Computed values

## NbMo3Cu2Al6 (P3m1)
OFR2 results
remark: doubtful: it includes the strain energy of another functional's geometry
formation energy: -0.3 eV/atom

## tetragonal SnTe3 (P4/nmm)
DFT (r2SCAN) results
formation energy: -0.1 eV/atom